Within GGA-PBEsol, HfZrCS in R3m is found to have a compression modulus of 185 GPa.

Within HSE, the (10-10) surface of Zn6Se5Te in P31m (18.1 Å film) is found to have an ionization potential of 6.14 eV.

Within optB88-vdW, Mg substituting for Hf in 1T-HfTe2 in P-3m1 (25% Mg) is found to have a density of states within about 0.4 eV of the Fermi energy of 0.484 states/eV per atom.

Within GGA-PBEsol, the point defect Hg_In in MgHf₄InC₂ in P6̄m2 (1-in-4 replacement) is found to have an energy of substitution of 0.33 eV.

The point defect V_Ba⁰ (3-fold site) in Ba₈RhAu₄ in R3̄m (26-atom cell, μi = μi(pure element)) was studied in rev-vdW-DF2 (remark: doubtful: it includes the strain energy of another functional's geometry), where its formation enthalpy equals 1.72 eV.

Within GGA-PBEsol, a (1 1 0)-oriented La₉Ga₄ surface in I4/m (t_film = 8.6 Å) is found to have an electron work function of 3.08 eV.

Within PET-OMat-S (machine-learned potential), a (1 1 0)-oriented ZnAl₃ surface in P4/mmm (t_film = 6.0 Å) is found to have a surface energy σ of 0.87 J/m^2.

Within r2SCAN+rVV10, the point defect As_Ge in stannite Cu₂CdGeSe₄ (1-in-5 replacement) is found to have a net spin magnetisation per cell of 0.926 μ_B and a largest local spin magnetic moment μ_spin of 0.096 μ_B.

a (1 0 0)-oriented Cs₅HBr₄ surface in I4/mmm (t_film = 10.1 Å) was studied in HISS+SOC (remark: doubtful: it includes the strain energy of another functional's geometry), where its surface energy σ equals 0.16 J/m^2.

The point defect Mg_Mo⁰ in MgMoRh₂ in P4/mmm (32-atom cell, μi = μi(pure element)) was studied in GGA-PBEsol, where its formation enthalpy equals 0.28 eV.

LaGa3 in C2/m was studied in GGA-PBEsol, where its compression modulus equals 75 GPa.

Within HSE, ScCo4Al in F-43m (remark: doubtful: the cells may be in different spin or electronic states, so their differences needn't come from the stated change) is found to have a density of states within about 0.4 eV of the Fermi energy of 0.359 states/eV per atom, a spin polarisation of the electronic states near the Fermi level of -7.82 % and a largest local spin magnetic moment μ_spin of 1.903 μ_B.

a (1 0 0)-oriented ScIn₂AlN₄ surface in I4̄ (t_film = 7.2 Å) was studied in r²SCAN, where its surface energy σ equals 3.06 J/m^2.

Within HSE, a (1 0 0)-oriented BaVNiP₂ surface in I4̄m2 (t_film = 7.7 Å) is found to have a largest local spin magnetic moment μ_spin of 1.845 μ_B.

The point defect V_Pd⁰ (site 1 of 2) in CrPtPd₆ in P4/mmm (32-atom cell, μi = μi(pure element)) was studied in r2SCAN+rVV10 (remark: doubtful: it includes the strain energy of another functional's geometry), where its formation enthalpy equals 1.57 eV.

Within HSE, a (110) film of Fe4PtNi (about 8 Å thick (on the ordered crystal's own axes)) is found to have a calculated Eg of 0.00 eV.